Simulation summary

Compound	Space group	System	Functional	Theoretical band-gap energy [eV]
C1 Cd1 Ni2 Ru1	P4/mmm	+4.5% uniaxial strain along [100]	HSE06	0.00
La4AsSe3	R-3m	on the lattice of La4AsTe3	r2SCAN	0.00